Simulation summary

compound & case & functional & remark & A_iso(¹⁷⁷Hf) [MHz] & ¹⁷⁷Hf anisotropic hyperfine parameter b (A∥ = a + 2b) [MHz] \\
\hline
baddeleyite-type HfO2 & fluorine on the oxygen site adjacent to the fluorine interstitial (F_O–F_i), charge -1, spin 1/2, on the O site with 3 Hf at a mean 2.08 Å, about C1 symmetry, nucleus: Hf with 7 O at 2.05 to 2.26 Å, 3.42 Å from the atom with the most spin & PBEsol on HSE06 geometries & hardly checked against measurements for such a metal; the orbital term is left out, and may be large; the isotropic part lacks core polarization & 21.8 & -0.67 \\